{"formula": "Cd2SSe", "sg": "I41/amd", "case": "+0.75% biaxial strain in the (001) plane", "xc": "CHGNet 0.3.0 (machine-learned potential)", "E_strained − E_unstrained [meV atom⁻¹]": 0.633, "⟨σ_∥⟩ (tension positive) [GPa]": 0.588}
{"formula": "WMoS4", "sg": "P-6m2, No. 187", "case": "+4.5% biaxial strain in the (0001) plane", "xc": "vdW-DF-cx", "E_strained − E_unstrained [meV atom⁻¹]": 58.68, "⟨σ_∥⟩ (tension positive) [GPa]": 11.20}